crystal, space group, functional, calculated widest band gap in the vicinity of the Fermi level [eV], calculated energy gap between occupied and unoccupied states [eV], experiment
chalcopyrite ZnSnP2, I-42d, evGW0@r2SCAN, 1.547, 1.547, band gap = 1.45 eV (chalcopyrite)